First-principles data

Within DFT-r2SCAN, CaInPd2 (P63/mmc, #194) is found to have an interband ε2 (3 eV) of 6.4 and an interband ε2 (5 eV) of 4.1.
Within DFT-r2SCAN, BaNi2Sb2 (C2/m, #12) is found to have an electrons per atom (filled shells, Sb 5p) of 3.9 and a band centre from the Fermi level (filled shells, Sb 5p) of -3.30 eV.
Within DFT-r2SCAN, Rb3TbHo2O6 (C2/m) (remark: 4f levels left out) is found to have an energy above hull of 2 meV/atom and a density of 6.86 g/cm³.
Ir6SnZn5 (Immm, #71) was studied in DFT-r2SCAN, where its absorption of a small sphere in water (400 to 700 nm) equals 18 μm²/μm³ and its absorption of a small sphere in water (700 to 1350 nm) equals 8.7 μm²/μm³.
B12Fr3H12I (R-3m, #166) was studied in DFT-r2SCAN, where its formation energy equals -0.51 eV per atom.
AgPtZr (I4mm, #107) was studied in DFT-r2SCAN, where its volume equals 18.1 Å³ per atom.
Within DFT-r2SCAN, Cu5Pd6Si (Cmmm, #65) is found to have an interband ε2 (3 eV) of 10 and an interband ε2 (5 eV) of 5.2.
Ag2Na2PuSe4 (C2/m, #12) was studied in DFT-r2SCAN, where its electron mass (along b) equals 3.3 m_e.
Within r2SCAN+U, Ag2CuF5 (Pbam, #55) is found to have a states at the Fermi level of 0.40 per eV per atom.
Within DFT-r2SCAN, Li2CaZrS4 (P2/m) is found to have a quadrupole coupling size (Zr) of 30.6 MHz and a highest NQR line (Zr) of 9.15 MHz.
Al4InRhSc (P4/mmm, #123) was studied in DFT-r2SCAN, where its field gradient Vzz (Sc) equals -0.88 ×10²¹ V/m², its field gradient's asymmetry (Sc) equals 0.00, its quadrupole coupling size (Sc) equals 4.68 MHz, its highest NQR line (Sc) equals 1.00 MHz, its field gradient Vzz (Rh) equals 0.93 ×10²¹ V/m² and its field gradient's asymmetry (Rh) equals 0.00.
Within r2SCAN+rVV10, Cl3Cs4F (Cmmm, #65) is found to have a mean electron effective mass of 0.42 electron masses.